Within DFT-r2SCAN, rhombohedral ordered Mg0.25Hg0.5Zn0.25Te (R3m, No. 160) is found to have an electron band mass of 0.05 m_e. Within GLLB-SC, hexagonal N (nitrogen) (P6_3/mmc, No. 194) (under biaxial strain of -1% in the (0001) plane) (remark: doubtful: the differences between the cells may be largely numerical noise or rounding) is found to have an electron band mass of 3.77 m_e. monoclinic C2H8FN4O4P (Cc, No. 9) (ε = -2.4% along [001], all other strain components zero) was studied in r²SCAN+D3(BJ) (remark: doubtful), where its electron band mass equals 3.38 m_e. Within PBEsol+D3(BJ), Ga2AlP3 (Cm) (+1% biaxial strain in the (010) plane) is found to have an electron band mass of 0.28 m_e. Within HSE06+D3, PNS2Cl6 (Immm) is found to have an electron band mass of 1.93 m_e. Within AM05, Hg2InAlCl4 (Cm) (remark: doubtful: it relaxed to a cell whose proportions differ from the given one's by over 8%) is found to have an electron band mass of 0.50 m_e. 15R-zinc sulphide (+1.5% [0001] uniaxial strain) was studied in DFT-r2SCAN, where its electron band mass equals 0.19 m_e. Experiment gives unstrained ZnS (phase not stated) an electron mass of 0.28 m_e (300 K). orthorhombic Al2Te3 (aluminium telluride) (Imm2, No. 44) was studied in TASK (remark: doubtful), where its electron band mass equals 0.35 m_e.